Simulation summary

Crystal & Symmetry & Case & Method & Result & expt. \\
\hline
Cu2NiTi3S8 & R-3m, rhombohedral & Pd at the Cu position, site fraction 1/4 & DFT-PBE & mean density of states in a window of roughly ±0.4 eV centred on EF 0.430 states/eV per atom; spin polarization around the Fermi energy -2.08 %; net magnetic moment of the simulation cell (spin only) 1.044 μB; largest atomic spin magnetic moment 0.875 μB & - \\
Ta2AsP & Pc, monoclinic & - & DFT-PBE & Debye temperature ΘD from the average sound velocity 399.9 K & - \\
Zn2TeSe & Pmc21, orthorhombic & - & HSE06@PBE & calculated E_gap 2.0 eV & ZnSe0.5Te0.5 (alloy, F-43m): band gap 2.3 eV \\
RbKCu2O4 & Amm2 & - & DFT-PBEsol & atomic volume 18 Å3/atom & - \\